First-principles data

- monoclinic C₆H₄N₃NaO₃S in P2₁/c: HSE06 theoretical monolayer bandgap Eg 4.46 eV
- monoclinic V(SH)S in P2₁/m: HSE06 theoretical monolayer bandgap Eg 1.75 eV
- triclinic Na₃BiO(OH)₄·2H₂O in P1̄: r2SCAN+rVV10 theoretical monolayer bandgap Eg 4.22 eV, theoretical lowest single-layer direct bandgap 4.36 eV, theoretical monolayer band gap with spin-orbit coupling 4.09 eV
- monoclinic P₂Te₄O₁₃ in P2₁/c: HSE06 theoretical monolayer bandgap Eg 4.51 eV